## C2H4K2N2O5 in P21/c, point defect V_N, reduced coordinates (0.26, 0.51, 0.52), position 4e
r2SCAN+rVV10 with HSE06 band edges results
zero phonon line (electron capture at charge +1): 2.89 eV
relaxation energy (electron capture at charge +1): 1.24 eV
mean phonon energy (electron capture at charge +1): 112 meV
classical barrier to nonradiative capture (electron capture at charge +1): 0.55 eV
emission peak if radiative (electron capture at charge +1): 1.65 eV
emission width at 300 K (electron capture at charge +1): 0.89 eV

## CuAuF5(011) in P-1, top layer F, then F and CuAuF, from the bulk band edges
hybrid DFT (HSE06) results
electron affinity: 6.21 eV

## ordered Cd0.5Zn0.5Se in P-4m2, point defect Dy_Cd, optimal growth conditions for forming the defect
r2SCAN+rVV10 with HSE06 band edges results
formation energy with Fermi level at valence band top (charge +1): -0.17 eV
formation energy with Fermi level at valence band top (charge 0): 1.66 eV

## D019 Mn3Ge, dilute solid solution of tin
DFT (r2SCAN) results
remark: it replaces Ge
heat of solution at saturation: 0.28 eV
change of volume: 11.4 Å³ per solute atom

## SrLaO2(O2) in Cm, (110) surface plane, top layer O, then O and Sr
DFT (r2SCAN) results
work function: 4.82 eV

## La2O3 in P-3m1, Ni migration by the interstitial mechanism, hexagonal, charge 0
hybrid DFT (HSE06) results
migration barrier (within the (0 0 1) plane): 0.82 eV

## β-yttrium(III) fluoride
DFT (r2SCAN) results
energy above hull: 0.0 meV/atom
cohesive energy: 6.18 eV/atom
density: 5.06 g/cm³
lab value: cohesive energy 6.14 eV per atom (heats of formation), density 5.07 g/cm³

## cotunnite hafnium dioxide in Pnma, point defect N_O, direct coordinates 0.48 0.25 0.84, Wyckoff symbol 4c
r2SCAN with HSE06 band edges results
remark: further charges may be stable
emission width at 300 K (electron capture at charge 0): 0.69 eV